{"compound": "gaseous SiPh⁺", "system": "singlet, cation of: phenylsilicon", "method": "ωB97X-D3(BJ)", "distance from central Si to ligand C [Å]": 1.764}
{"compound": "gaseous SiMe3(acac)", "system": "name: (acetylacetonato)trimethylsilane", "method": "ωB97X-D3(BJ)", "distance from central Si to ligand C [Å]": 1.865, "shortest centre–ligand Si–O bond distance [Å]": 1.683, "center-to-ligand d_max(Si–O) [Å]": 5.526, "θ_min(C–Si–C) [deg]": 110, "maximum C-Si-C angle [deg]": 112, "C-Si-O bond angle (min.) [deg]": 90}
{"compound": "intermediate in the aqueous cleavage of the Si-C bond of SiF3-CH3 (a cluster model of a low-k organosilicate) by OH⁻ with N(CH3)4⁺", "system": "3 further explicit waters, etchant at 1 mol/L, its parts already together, associative path; at this point: adduct", "method": "B3LYP-D4/C-PCM", "distance between the central Si and the leaving C [Å]": 1.867, "new-bond length d(Si–O) [Å]": 1.686, "bond angle between the newly attached and departing groups [deg]": 124}
{"compound": "the product complex of the gas-phase reaction CoCp2 + SiH(NH2)3 → CoHCp + Si(NH2)3(cyclo[CHCHCHCHCH])", "system": "doublet; second reactant: a molecular model of a hydride on nitride; surface modeled: silicon nitride", "method": "ωB97X-D3(BJ)", "Si–C distance (bond formed in the reaction) [Å]": 1.89, "bond order (Mayer) of the Si–C bond formed on going from reactants to products": 0.96}
{"compound": "transition state of the gas-phase reaction CoCp(CO)2 + Si(CH3)(OSiH3)3 → Co(CH3)(CO)2 + Si(OSiH3)3(cyclo[CHCHCHCHCH])", "system": "singlet path, step 2 of 2; second reactant: a molecular model of a methyl; surface modeled: a low-k organosilicate", "method": "ωB97X-D3(BJ)", "Si–C distance (bond formed in the reaction) [Å]": 2.23, "bond order (Mayer) of the Si–C bond formed on going from reactants to products": 0.45}
{"compound": "second transition state in the aqueous cleavage of the Si-C bond of Si(OSiH3)2(OH)-CH3 (a cluster model of a low-k organosilicate) by acid hydrolysis with H3O⁺", "system": "3 further explicit waters, etchant at 1 mol/L, dissociative path; at this point: Si-C forms and H transfer", "method": "B3LYP-D4/C-PCM", "distance between the central Si and the leaving C [Å]": 2.562, "imag. freq. (abs. value) [1/cm]": 306}
{"compound": "second intermediate in the aqueous cleavage of the Si-C bond of Si(CH2SiH3)2(OH)-CH2SiH3 (a cluster model of SiC or SiCO) by acid hydrolysis with H3O⁺", "system": "3 further explicit waters, etchant at 1 mol/L, dissociative path; at this point: with the bond broken and nothing in its place", "method": "B3LYP-D4/C-PCM", "distance between the central Si and the leaving C [Å]": 3.926}
{"compound": "gaseous SiMeI⁺", "system": "doublet, cation of: iodo(methyl)silicon", "method": "ωB97X-D3(BJ)", "d(Si–C) [Å]": 1.847, "d(Si–I) [Å]": 2.317, "θ(C–Si–I) [deg]": 121}